First-principles data

We ran r²SCAN+rVV10 on the etch reaction ZnF2(s) + PEt3(g) → ZnF2(PEt3)(g) of ZnF2 in its bulk form in P42/mnm and found that its energy of the overall reaction per atom removed is 1.58 eV. When the etch reaction LaF3(s) + 2 NH3(g) → LaF(NH2)2(g) + 2 HF(g) of LaF3 in its bulk form in P-3c1 is calculated with rev-vdW-DF2//r²SCAN+rVV10 (remark: only r2SCAN+rVV10 has a lab check's verdict), the energy of the overall reaction per atom removed is 7.02 eV. When the reaction In* + 3 F* + DME(g) → In vacancy + InF3(DME)(g) (DME = 1,2-dimethoxyethane) at a top In atom (originally bonded to 6 F) on InF3(01-12) slab (1.17 nm² surface cell) is calculated with ωB97M-V//r²SCAN+rVV10 (remark: not checked against measurements), the energy of the overall reaction per atom removed is 3.14 eV. When the etch reaction PbF2(s) + 2 Hacac(g) → Pb(acac)2(g) + 2 HF(g) of PbF2 in its bulk form in Fm-3m is calculated with RPBE//r²SCAN+rVV10 (remark: only r2SCAN+rVV10 has a lab check's verdict), the energy of the overall reaction per atom removed is 1.69 eV.